Crystal  Space group  Method  Cell volume per atom [Å³/atom]
ordered SrBa<sub>1.5</sub>Ca<sub>0.5</sub>NSb  Fmmm, No. 69  vdW-DF2  31.9
MgLaRhGe2  I-4m2  PET-OMat-S (machine-learned potential)  20.1